Computed values

Al-terminated Al3Ta(110) slab with Cu substituted at one Al site 5.3 Å below the surface
functional: r²SCAN+rVV10 on rescaled rev-vdW-DF2 geometries
remark: the same calculation in rev-vdW-DF2 missed its lab check on pure metals
formation energy of substitutional Cu on the Al site (referenced to the elemental solids): 0.63 eV

Ru in place of one W atom 3.1 Å below the Si-terminated tetragonal WSi2(112) surface
functional: rev-vdW-DF2
remark: this method missed its lab check on pure metals
formation energy of substitutional Ru on the W site (referenced to the elemental solids): -0.50 eV
E_seg (vs. equivalent site 5.1 Å deep, negative when this site is preferred): -0.16 eV

Ga in place of one Ta atom 3.3 Å below the Si-terminated TaSi2(10-12) surface
functional: RPBE on rescaled rev-vdW-DF2 geometries
remark: the same calculation in rev-vdW-DF2 missed its lab check on pure metals
ΔE for host + GaH3(g) → host with Ga in place of one Ta + 3/2 H2(g) + Ta(s): 2.23 eV
E_seg (vs. equivalent site 4.2 Å deep, negative when this site is preferred): -0.47 eV

substitutional P at the Ti site 5.1 Å below the Si/Ti-terminated TiSi(210) surface, axes b < c < a, P relaxes off the site
functional: rev-vdW-DF2
remark: this method missed its lab check on pure metals
ΔE for host + PH3(g) → host with P in place of one Ti + 3/2 H2(g) + Ti(s): 3.17 eV